| crystal | symmetry | case | theory | remark | largest on-site spin moment [μB] |
|---|---|---|---|---|---|
| orthorhombic AlYO3 | #62 | molybdenum at the aluminum position (MoAl), substitution level 1/8 | mTASK | doubtful: differences from other cells or methods may come from unequal k-meshes, smearings or other settings | 2.523 |